DFT results

| Crystal | Symmetry | System | Method | Remark | Result |
|---|---|---|---|---|---|
| hexagonal BaNbIr₆Si₄ | P6/mmm | - | DFT (PBE) | - | density of states within about 0.4 eV of the Fermi energy 0.605 states/eV per atom |
| monoclinic Si₅C₇ | Cm | +1% biaxial strain parallel to (010) | GFN1-xTB (tight binding) | - | density of states within about 0.4 eV of the Fermi energy 0.123 states/eV per atom |
| rhombohedral AuInBr₄ | R3̄m | - | DFT (LDA) | - | density of states within about 0.4 eV of the Fermi energy 0.912 states/eV per atom |
| Zr5HfN6 | Pmmm | - | DFT (PBE) | - | density of states within about 0.4 eV of the Fermi energy 0.311 states/eV per atom |
| FeB-type TiSi | Pnma | - | DFT (PBEsol) | - | density of states within about 0.4 eV of the Fermi energy 0.400 states/eV per atom |
| trigonal HfTi₂TaN₄ | P3m1 | - | DFT (PBE) | - | density of states within about 0.4 eV of the Fermi energy 0.384 states/eV per atom |
| tetragonal TiNb₂MoCo₈ | P4̄m2 | +2% (100) biaxial strain, out-of-plane dimension fixed | DFT (r2SCAN) | doubtful | density of states within about 0.4 eV of the Fermi energy 1.102 states/eV per atom; spin polarization ratio near the Fermi energy -22.12 %; largest atomic spin magnetic moment 1.861 μ_B |
| orthorhombic W₂CrOsO₁₂ | Imm2 | - | SCAN | - | density of states within about 0.4 eV of the Fermi energy 0.283 states/eV per atom |
| Co3V4Sn4 | P3m1 | on the lattice of Co3Ni4Sn4 | DFT (PBEsol) | - | density of states within about 0.4 eV of the Fermi energy 1.077 states/eV per atom |
| monoclinic Co₃NiSb₃As₅ | Pm | - | DFT (PBE) | - | density of states within about 0.4 eV of the Fermi energy 0.393 states/eV per atom |
| Ag2Tl2AsCl | Pmn21 | +1% uniaxial strain along [001] | DFT (PBE) | - | density of states within about 0.4 eV of the Fermi energy 0.131 states/eV per atom; ΔE vs. the undeformed cell -0.049 meV per atom; uniaxial stress (tension positive) 0.015 GPa |
| trigonal TaMoSe₄ | P3̄m1 | +1.5% biaxial strain parallel to (0001) | PBE+D3(BJ) | doubtful | density of states within about 0.4 eV of the Fermi energy 0.351 states/eV per atom |
| tetragonal CoPd₆Si | P4/mmm | - | DFT (r2SCAN) | - | density of states within about 0.4 eV of the Fermi energy 0.693 states/eV per atom; largest atomic spin magnetic moment 2.321 μ_B |
| tetragonal Fe₉PtNi₂ | P4/mmm | at a pressure of 5 GPa | DFT (PBE) | - | density of states within about 0.4 eV of the Fermi energy 0.992 states/eV per atom; spin polarization ratio near the Fermi energy -41.88 %; largest atomic spin magnetic moment 2.671 μ_B |
| RbTeSeO6 | Imma | on the lattice of CsTeSeO6 | DFT (PBE) | - | density of states within about 0.4 eV of the Fermi energy 0.095 states/eV per atom |
| monoclinic Ti₈Al₄CN₃ | P2/m | +2% biaxial strain parallel to (001) | DFT (PBE) | doubtful: the average over energy may be far from the value at the Fermi level itself, and can even change the other way | density of states within about 0.4 eV of the Fermi energy 0.455 states/eV per atom |